Compound  Case  Functional  Remark  Free-surface segregation energy from a substitutional site in bulk W (negative if bound) (solute at its most stable site on either fracture surface) [eV]
F at the Σ17 (530)[001] symmetrical tilt grain boundary in body-centred cubic W  Γ = 1/0.88 atoms/nm²  r²SCAN  not checked against measurements; a lower, rearranged form isn't counted  -7.10